PET-OMat-S (machine-learned potential) gives a (001) slab of MnTe2 (space group Pa-3) (d_slab = 13.4 Å) a γ_surf of 0.51 J/m2.
DFT-PBE predicts that a (001) slab of ullmannite-type PdSSb (d_slab = 6.3 Å) has a γ_surf of 0.45 J/m2.
PET-OMat-S (machine-learned potential) predicts that a (100) slab of AlAs2Ga2P (space group I-4m2) (d_slab = 7.9 Å) has a γ_surf of 0.65 J/m2.
CHGNet 0.3.0 (machine-learned potential) gives the (110) surface of CrAu4 (space group I4/m) (4.6 Å film) a γ_surf of 0.39 J/m2.
DFT-r2SCAN gives a (11-20) slab of AuGeY (space group P63mc) (d_slab = 6.7 Å) (remark: doubtful: it includes the strain energy of another functional's geometry) a γ_surf of 1.42 J/m2.
DFT-PBE predicts that a (100) slab of AgCuS (space group Cmcm) (d_slab = 5.9 Å) (remark: doubtful: it includes the strain energy of another functional's geometry) has a γ_surf of 0.26 J/m2.
DFT-r2SCAN predicts that a (11-20) slab of C2SiTi (space group P3m1) (d_slab = 6.4 Å) has a γ_surf of 2.13 J/m2.
DFT-PBE gives a (110) slab of cubic BN (d_slab = 3.8 Å) a γ_surf of 3.05 J/m2.
SevenNet-l3i5 (machine-learned potential) predicts that a (11-20) slab of C2NbSi (space group R3m) (d_slab = 8.0 Å) has a γ_surf of 1.65 J/m2.
SevenNet-0 (machine-learned potential) gives a (100) slab of CuMgO2 (space group Pmn21) (d_slab = 9.9 Å) a γ_surf of 0.92 J/m2.
SevenNet-0 (machine-learned potential) predicts that the (010) surface of Ag4GeCS6 (space group Cm) (11.8 Å film) has a γ_surf of 0.04 J/m2.
DFT-r2SCAN predicts that the (001) surface of rock-salt PbSe (space group Fm-3m) (15.4 Å film) (remark: doubtful: it includes the strain energy of another functional's geometry) has a γ_surf of 0.24 J/m2.
DFT-PBE gives a (11-20) slab of AlCHfNb (space group P-3m1) (d_slab = 8.0 Å) a γ_surf of 2.40 J/m2.
PET-OMAD-S (machine-learned potential) predicts that a (001) slab of CN2Ti3 (space group Immm) (d_slab = 18.0 Å) has a γ_surf of 2.82 J/m2.
DFT-PBEsol predicts that a (101) slab of L10-ordered GaMn (d_slab = 10.9 Å) (remark: doubtful: it includes the strain energy of another functional's geometry) has a γ_surf of 1.67 J/m2.
rev-vdW-DF2 predicts that a (110) slab of ordered WGe0.5Si1.5 (space group P4mm) (d_slab = 6.9 Å) (remark: doubtful: it includes the strain energy of another functional's geometry) has a γ_surf of 2.38 J/m2.
PET-OMat-S (machine-learned potential) gives a (10-10) slab of C2TaTi (space group R-3m) (d_slab = 4.5 Å) a γ_surf of 3.75 J/m2.
MACE-MPA-0 (machine-learned potential) predicts that a (100) slab of Ge2NiTi (space group Pmn21) (d_slab = 7.7 Å) has a γ_surf of 1.24 J/m2.
DFT-PBE predicts that the (10-10) surface of TiS (space group P63/mmc) (11.1 Å film) (remark: doubtful: it includes the strain energy of another functional's geometry) has a γ_surf of 1.13 J/m2.
PBE+D3 predicts that a (0001) slab of β-N4Sn3 (d_slab = 5.2 Å) (remark: doubtful: it includes the strain energy of another functional's geometry) has a γ_surf of 1.71 J/m2.
SevenNet-l3i5 (machine-learned potential) gives a (010) slab of AuCoSe4 (space group P21/c) (d_slab = 9.0 Å) a γ_surf of 0.14 J/m2.
PET-OMAD-S (machine-learned potential) gives the (010) surface of ZrTiS4 (space group P21/m) (5.5 Å film) a γ_surf of 0.87 J/m2.
r2SCAN+SOC gives the (11-20) surface of silver subfluoride (Ag2F) (space group P-3m1) (4.6 Å film) (remark: doubtful: it includes the strain energy of another functional's geometry) a γ_surf of 0.85 J/m2.
DFT-r2SCAN predicts that the (010) surface of W3Mo2 (space group Fmmm) (6.7 Å film) has a γ_surf of 3.40 J/m2.